First-principles data

(10-10) AlIn5As6 surface (P31m), 6.4-Å-thick slab; HSE06; calculated minimum direct energy gap: 1.847 eV
(11-20) Zn2AuY3 surface (P-3m1), 12.5-Å-thick slab; vdW-DF3-opt2; calculated energy band gap: 0.00 eV